First-principles data

neutral Ge atom interacting with a neutral Cd atom in vacuum, lowest-lying state found, measured from the free-atom dissociation limit by scalar-relativistic r2SCAN (remark: not checked against measurements) => energy relative to the separated atoms at R = 0.3 Å 9451.4 eV, energy relative to the separated atoms at R = 0.4 Å 4449.2 eV, energy relative to the separated atoms at R = 0.45 Å 3181.2 eV, energy relative to the separated atoms at R = 0.5 Å 2261.1 eV, energy relative to the separated atoms at R = 0.6 Å 1221.3 eV, energy relative to the separated atoms at R = 0.7 Å 718.8 eV
neutral Li atom interacting with a neutral Ir atom in vacuum, lowest-lying state found, measured from the free-atom dissociation limit by scalar-relativistic Hartree-Fock (remark: not checked against measurements; lacks spin-orbit coupling, which matters here) => energy relative to the separated atoms at R = 0.7 Å 123.9 eV, energy relative to the separated atoms at R = 0.8 Å 75.05 eV, energy relative to the separated atoms at R = 0.9 Å 46.15 eV, energy relative to the separated atoms at R = 1 Å 28.95 eV, energy relative to the separated atoms at R = 1.1 Å 18.80 eV, energy relative to the separated atoms at R = 1.2 Å 12.43 eV
neutral Mn atom interacting with a neutral I atom in vacuum, lowest-lying state found, measured from the free-atom dissociation limit by scalar-relativistic r2SCAN (remark: not checked against measurements) => energy relative to the separated atoms at R = 2.2 Å -2.120 eV
an isolated pair of neutral Be and Ag atoms, lowest electronic state found, relative to the separate atoms by scalar-relativistic LDA (remark: not checked against measurements) => energy relative to the separated atoms at R = 0.9 Å 52.04 eV, energy relative to the separated atoms at R = 1 Å 31.46 eV, energy relative to the separated atoms at R = 1.1 Å 19.16 eV, energy relative to the separated atoms at R = 1.2 Å 11.59 eV, energy relative to the separated atoms at R = 1.3 Å 6.781 eV, energy relative to the separated atoms at R = 1.4 Å 3.644 eV
Ar–Ar pair (neutral atoms, isolated), lowest-lying state found, measured from the free-atom dissociation limit by scalar-relativistic Hartree-Fock (remark: the same calculation in r2SCAN missed its lab check on noble gases' repulsion below 80 eV) => energy relative to the separated atoms at R = 1 Å 98.68 eV, energy relative to the separated atoms at R = 1.1 Å 68.38 eV, energy relative to the separated atoms at R = 1.2 Å 49.71 eV, energy relative to the separated atoms at R = 1.3 Å 37.93 eV, energy relative to the separated atoms at R = 1.4 Å 29.34 eV, energy relative to the separated atoms at R = 1.5 Å 23.13 eV
neutral Li atom interacting with a neutral W atom in vacuum, lowest-lying state found, measured from the free-atom dissociation limit by scalar-relativistic ωB97M-V (remark: not checked against measurements) => energy relative to the separated atoms at R = 0.4 Å 696.5 eV, energy relative to the separated atoms at R = 0.45 Å 499.6 eV, energy relative to the separated atoms at R = 0.5 Å 365.0 eV, energy relative to the separated atoms at R = 0.6 Å 205.6 eV
neutral Al atom interacting with a neutral Ge atom in vacuum, lowest-lying state found, measured from the free-atom dissociation limit by scalar-relativistic MP2 (remark: not checked against measurements) => energy relative to the separated atoms at R = 1.8 Å 0.897 eV, energy relative to the separated atoms at R = 2 Å -1.142 eV, energy relative to the separated atoms at R = 2.2 Å -2.133 eV
neutral Cr atom interacting with a neutral Sn atom in vacuum, lowest-lying state found, measured from the free-atom dissociation limit by scalar-relativistic Hartree-Fock (remark: not checked against measurements) => energy relative to the separated atoms at R = 0.7 Å 611.8 eV, energy relative to the separated atoms at R = 0.8 Å 377.2 eV, energy relative to the separated atoms at R = 0.9 Å 246.5 eV, energy relative to the separated atoms at R = 1 Å 166.8 eV, energy relative to the separated atoms at R = 1.1 Å 112.5 eV, energy relative to the separated atoms at R = 1.2 Å 76.08 eV